{"compound": "AsB2Sb", "space_group": "R3m", "system": "substitutional Si on the Sb site, sublattice concentration 1/7", "method": "PBEsol", "remark": "doubtful: it includes the strain energy of another functional's geometry", "substitution energy E_sub [eV]": -0.58}
{"compound": "As2Mg6PSb", "space_group": "Fmm2", "method": "PBEsol", "transverse acoustic velocity vT in polycrystalline form [km s⁻¹]": 2.898, "Debye temperature derived from elastic moduli [K]": 331.3}